First-principles data

AgAuSn8 (C222), -2% biaxial strain in the (100) plane
functional: PET-OMat-S (machine-learned potential)
volume per atom: 26.2 A^3/atom

Ba$_2$BiNbO$_6$ (R$\bar{3}$, #148), +2% biaxial strain in the (0001) plane
functional: HSE06+BSE
589 nm refractive index with excitonic contributions included: 2.589